DFT results

Task: estimate the PET-OMat-S (machine-learned potential) result for Ir2Ni2GeSi in P4mm, #99.
Answer: lowest ω_opt(Γ) (< 0 if imaginary) 87.19 cm⁻¹

Q: What does r²SCAN give for Mg3CdSSeTe2 in Cm (at 1 GPa)?
A: The lowest ω_opt(Γ) (< 0 if imaginary) is 55.83 cm⁻¹, the relative permittivity ε_r (electronic contribution, averaged over directions) is 5.043 and the mean long-wavelength refractive index is 2.246.

Task: estimate the GGA-PBEsol result for Ta3Cr in Immm, #71.
Answer: lowest ω_opt(Γ) (< 0 if imaginary) 133.7 cm⁻¹

Q: What does r²SCAN give for BaMg2As2O8 in R-3, #148 (at 6 GPa)?
A: The lowest ω_opt(Γ) (< 0 if imaginary) is 110.0 cm⁻¹, the relative permittivity ε_r (electronic contribution, averaged over directions) is 3.117, the mean long-wavelength refractive index is 1.766 and the Δn (n_e − n_o) is -0.020.